Calculated properties

Task: estimate the HSE06 result for a near-interface Si dangling bond with one O and two Si back-bonds at SiO2-covered Si0.75Ge0.25(001) strained to Si (0.7 Å into the Si0.75Ge0.25 from interface 2, total charge -1, reaction: Si-H → bare Si + H in a nearby bond) (remark: one path at one site in one model; more than one step, with one saddle converged; this method missed its lab check).
Answer: energy of the transition state relative to the neutral passivated site alone and an electron at the conduction edge of Si0.75Ge0.25 3.12 eV